DFT results

ZnO, Tc at the Zn position, charge +3, spin 1, about C3v symmetry, nucleus: Tc with 5 O at 1.83 to 2.11 Å, part of the defect and with the most spin | r2SCAN on HSE06 geometries | net spin on the atom (in its Voronoi cell): 1.481 electrons
initially bare TiO₂-terminated tetragonal SrTiO₃(001) surface with 2 F in place of each of 9.9 O per nm², 1.21 nm^2 surface supercell | r2SCAN+rVV10 (remark: a rebuilt layer, which a real surface needn't reach; from a provisional projection; the slab may be too thin) | mean ICOHP of the intact back bonds to O before the modification (surface Ti bonded to 1 F of the added atoms): -4.80 eV | mean ICOHP of the intact back bonds to O after the modification (surface Ti bonded to 1 F of the added atoms): -4.80 eV